Simulation summary

At the DD-r2SCAN level, a pair made of a tin-for-hafnium substitution and a carbon-for-oxygen substitution in monoclinic hafnium(IV) oxide [P21/c] (at the O site with 4 Hf neighbors (average distance 2.20 Å), spin moment 1 μB in the -1 charge state and 0 μB in the -2 charge state) (remark: one charge is never the lowest (negative U)) shows a configuration coordinate displacement ΔQ for the -1/-2 transition of 2.45 amu^½ Å and a maximum ionic displacement between the -1 and -2 charge states of 0.10 Å.